Computed values

- La2BiO5 in C2, no. 5: r²SCAN formation energy per atom -2.7 eV per atom
- AgPdF3 in P2_1/m, no. 11: r²SCAN formation energy per atom -1.3 eV per atom
- NaCl-type ytterbium monoselenide: r2SCAN+rVV10 formation energy per atom -2.3 eV per atom; vs lab value: formation enthalpy -443.9 kJ/mol (298 K)
- V2O5 (vanadium(V) oxide) in C2/m, no. 12: r²SCAN formation energy per atom -2.5 eV per atom; vs lab value: V2O5 (Pmmn): formation enthalpy -373 kcal/mol (298 K)